Within PBE, a neutral vacancy on the Ba sublattice (V_Ba) in rhombohedral TiBaO3 (-1.6% biaxial (0001) strain, 35-atom supercell, elemental reference states) is found to have a defect formation energy of 8.34 eV.